Calculated properties

α-cristobalite SiO2(101) surface with 4.9 single silanol groups per nm², band of the O-C stretch of CH2 bonded to C and O (mixed with the rock of CH3 bonded to C; the 2nd highest in wavenumber of 3 such; one mode per cell) at the reacting site after the step O-H* + Hf(OEt)4 → O-Hf(OEt)3* + EtOH, computational cell 1.6 nm² in area / rev-vdW-DF2 (remark: not checked against measurements; the product may have lower forms) / IR intensity per cell with the field normal to the surface: 0.1 km/mol